## Ti₃HfGe₂Si₆ (space group P2), at 6 GPa
PBE results
atomic volume: 14.6 Å3/atom

## Ni₄ZrCaGe₄ (space group C2/m)
PBEsol results
atomic volume: 15.2 Å3/atom